We ran r²SCAN+rVV10 on fluorinated alpha-Al2O3(0001) with 15.3 bridging F/nm², following adsorption of 5.8 HF/nm² (1.37 nm² supercell) (remark: a rebuilt layer, which a real surface needn't reach) and found that its mean Bader charge of added H bonded to 1 O is 0.67 e and its mean length of the H-O bonds formed by added H with O coordination number 1 is 0.981 Å. We ran r²SCAN+rVV10 on a reconstructed, initially bare β-Ga2O3(010) surface with 0.7 HBr/nm² adsorbed (1.37 nm² supercell) and found that its mean Bader charge of added Br bonded to 1 Ga is -0.55 e and its mean length of the Br-Ga bonds formed by added Br with Ga coordination number 1 is 2.333 Å. We ran r²SCAN+rVV10 on Si0.5Ge0.5(100)-(2×1), with one H on each dimer atom, after adsorbing 3.3 HF per nm² (1.23 nm² cell) (remark: a rebuilt layer, which a real surface needn't reach; one random arrangement of the alloy) and found that its mean Bader charge of added H bonded to 1 Ge is -0.31 e and its mean length of the H-Ge bonds formed by added H with Ge coordination number 1 is 1.534 Å. When the clean Cu(110) surface after uptake of 2.8 N atoms/nm² (0.72 nm² supercell) is calculated with r²SCAN+rVV10, the mean Bader charge of added N bonded to 4 Cu is -1.14 e and the mean length of the N-Cu bonds formed by added N with Cu coordination number 4 is 1.857 Å. When the aminated m-HfO2(001) surface with 3.8 bridging NH2 and 3.8 bridging OH groups per nm², following uptake of 7.6 HCl molecules per nm² (1.05 nm² supercell) is calculated with r²SCAN+rVV10 (remark: a rebuilt layer, which a real surface needn't reach; the starting surface has a lower form), the mean Bader charge of added H bonded to 1 N is 0.46 e and the mean length of the H-N bonds formed by added H with N coordination number 1 is 1.029 Å. We ran r²SCAN+rVV10 on the clean Al(110) surface after uptake of 17.8 H atoms/nm² (0.90 nm² supercell) (remark: a rebuilt layer, which a real surface needn't reach) and found that its mean Bader charge of added H bonded to 2 Al is -0.83 e and its mean length of the H-Al bonds formed by added H with Al coordination number 2 is 1.770 Å. When initially bare Rh(100), after adsorbing 0.9 O per nm² (1.15 nm² cell) is calculated with r²SCAN+rVV10 (remark: its electronic state is in doubt), the mean Bader charge of added O bonded to 4 Rh is -0.86 e and the mean length of the O-Rh bonds formed by added O with Rh coordination number 4 is 2.124 Å. We ran r²SCAN+rVV10 on Si(110):H with one H on every top-layer Si atom, plus 6.4 adsorbed H per nm² (1.25 nm² supercell) (remark: a rebuilt layer, which a real surface needn't reach) and found that its mean Bader charge of added H bonded to 1 Si is -0.67 e and its mean length of the H-Si bonds formed by added H with Si coordination number 1 is 1.488 Å. We ran r²SCAN+rVV10 on hydroxylated anatase TiO2(001) [4.7 terminal OH nm⁻², 0.8 OH nm⁻² → Cl] (1.28 nm² supercell) (remark: a rebuilt layer, which a real surface needn't reach) and found that its mean Bader charge of added Cl bonded to 1 Ti is -0.62 e and its mean length of the Cl-Ti bonds formed by added Cl with Ti coordination number 1 is 2.310 Å. When amorphous InGaZnO4 with 0.9 oxygen atoms per nm² of its clean surface exchanged for chlorine at 2 Cl per O (1.16 nm² supercell) is calculated with r²SCAN+rVV10 (remark: one patch of a glass that a learned potential made), the mean Bader charge of added Cl bonded to 3 Zn is -0.62 e and the mean length of the Cl-Zn bonds formed by added Cl with Zn coordination number 3 is 2.440 Å. When OH-covered bixbyite-type In2O3(111) with 3.4 nm⁻² bridge-bonded OH, after one-for-one F-for-OH exchange of 0.6 OH nm⁻² (1.78 nm² supercell) is calculated with r²SCAN+rVV10, the mean Bader charge of added F bonded to 2 In is -0.80 e and the mean length of the F-In bonds formed by added F with In coordination number 2 is 2.254 Å. We ran r²SCAN+rVV10 on the initially clean (100) surface of cubic TaN after 5.2 N per nm² were each replaced by 3 Cl (0.77 nm² supercell) (remark: a rebuilt layer, which a real surface needn't reach; r2SCAN+rVV10's magnetism here may be an artefact; the slab may be too thin; the starting surface has a lower form) and found that its mean Bader atomic charge qB of added Cl bonded to 2 neighboring Ta, one or more of them over 0.6 Å higher than the Cl is -0.65 e and its average d(Cl–Ta) (added Cl bound to 2 Ta, one or more of which sit over 0.6 Å above it) is 2.484 Å.